{"compound": "the second intermediate in the aqueous cleavage of the Si-O bond of Si(OSiH3)(OH)2-OSiH3 (a cluster model of SiO2) by H3PO4", "system": "2 further explicit waters, etchant at 1 mol/L, associative path; at this point: adduct", "method": "ωB97M-V/SMD//B3LYP-D4", "Wiberg bond order (WBO) of the silicon–oxygen bond to the leaving group": 0.36, "IAO charge on the central Si atom [e]": 1.89, "partial charge on the leaving oxygen from intrinsic atomic orbital analysis [e]": -0.84}
{"compound": "second saddle point along the aqueous acid-hydrolysis pathway for Si-O bond scission in Si(OSiH3)(OH)2-OSiH3 by H3O⁺ (SiO2 cluster model)", "system": "2 further explicit waters, etchant at 1 mol/L, associative path; at this point: Si-O breaks and H transfer", "method": "ωB97M-V/SMD//B3LYP-D4", "Wiberg bond order (WBO) of the silicon–oxygen bond to the leaving group": 0.21, "IAO charge on the central Si atom [e]": 1.92, "partial charge on the leaving oxygen from intrinsic atomic orbital analysis [e]": -0.86}